Pd2MnGa (space group Fm-3m), on the lattice of Co2MnGa by DFT (LDA) → density of states within about 0.2 eV of the Fermi level 0.508 states/eV per atom, mean Fermi velocity 5.086 10⁵ m/s, spin polarisation near the Fermi level -30.85 %, largest spin moment on one atom 3.326 μB
A15 Nb3Pt, (110) plane strained biaxially by -2% by HSE12s → density of states within about 0.2 eV of the Fermi level 0.998 states/eV per atom, energy relative to the unstrained cell 16.13 meV/atom, mean in-plane stress, positive in tension -7.669 GPa
monoclinic ordered BaSi0.25Ge0.75 (space group Cm), uniaxial strain ε = +1.6% along [010] by r2SCAN+SOC → density of states within about 0.2 eV of the Fermi level 0.274 states/eV per atom
tetragonal VFeNi2 (space group P4/mmm), (001) plane strained biaxially by -0.5% by DFT-r2SCAN (remark: doubtful) → density of states within about 0.2 eV of the Fermi level 0.613 states/eV per atom, mean Fermi velocity 2.078 10⁵ m/s, spin polarisation near the Fermi level -89.85 %, largest spin moment on one atom 2.646 μB
Mg4La2PtAg (space group Amm2) by DFT-PBEsol → density of states within about 0.2 eV of the Fermi level 0.574 states/eV per atom, shear modulus (Hill average) 27.07 GPa, Young's modulus (Hill average) 70.15 GPa, Poisson's ratio (Hill average) 0.296, longitudinal speed of sound in a polycrystal 3.956 km/s, transverse speed of sound in a polycrystal 2.130 km/s
tetragonal V3MoC4 (space group P4/mmm) by DFT-HSE06 → density of states within about 0.2 eV of the Fermi level 0.429 states/eV per atom
Ti2ZnN (space group P63/mmc) by DFT-r2SCAN → density of states within about 0.2 eV of the Fermi level 0.494 states/eV per atom
hexagonal SrPtNi4 (space group P-6m2) by DFT-PBEsol → density of states within about 0.2 eV of the Fermi level 1.300 states/eV per atom, spin polarisation near the Fermi level -30.86 %, largest spin moment on one atom 0.369 μB
orthorhombic NiCu5 (space group Cmmm) by HISS → density of states within about 0.2 eV of the Fermi level 0.218 states/eV per atom
Au3Ni4In2 (space group C2/m), -2% biaxial strain in the (001) plane by DFT-r2SCAN → density of states within about 0.2 eV of the Fermi level 0.429 states/eV per atom, energy relative to the unstrained cell 8.820 meV/atom, mean in-plane stress, positive in tension -4.874 GPa
orthorhombic ordered In0.6Ga0.4P0.2Sb0.8 (space group Imm2) by TM → density of states within about 0.2 eV of the Fermi level 0.027 states/eV per atom
orthorhombic Hf2OF5 (space group Immm) by PBEsol+U → density of states within about 0.2 eV of the Fermi level 0.372 states/eV per atom
Ni (space group Pm-3n) by DFT-r2SCAN → density of states within about 0.2 eV of the Fermi level 1.984 states/eV per atom, spin polarisation near the Fermi level -86.41 %, largest spin moment on one atom 0.723 μB [expt.: Ni (fcc, Fm-3m): ordered moment 0.6 μB (for Ni, 0 K, neutron diffraction)]
cubic NbW2 (space group Fd-3m) by SCAN → density of states within about 0.2 eV of the Fermi level 1.056 states/eV per atom
orthorhombic MgNb3Ir2NiIn2 (space group Amm2), using the MgZr3Ir2NiIn2 cell parameters by mBEEF → density of states within about 0.2 eV of the Fermi level 0.683 states/eV per atom
tetragonal Sc5Rh4Pd (space group P4/mmm) by DFT-r2SCAN → density of states within about 0.2 eV of the Fermi level 0.426 states/eV per atom